With HSE06 on r2SCAN geometries, we obtain for an O atom (bonded to 2 In and 1 Ga; 3.62 Å from the defect) at an O vacancy holding two H (charge 0; as two H on metals; the missing O was bonded to 2 In, 1 Ga and 1 Zn; nearest metals Zn at 1.7 Å, Ga at 2.0 Å, In at 2.8 Å, In at 2.8 Å and In at 3.2 Å) in non-crystalline In–Ga–Zn oxide with [In]:[Ga]:[Zn] = 3:2:1 (remark: such values missed their lab check; a learned potential made the glass; includes a lasting rearrangement of the glass) a ¹⁷O quadrupolar coupling constant C_Q of 5.50 MHz. With HSE06 on r2SCAN geometries, we obtain for an O atom (bonded to 3 Ga at 1.81 to 1.95 Å) in a-In-Ga-O (cation ratio In:Ga = 1:5) (defect-free, quenched sample 4) (remark: such values missed their lab check; a learned potential made the glass) a ¹⁷O quadrupolar coupling constant C_Q of 4.84 MHz.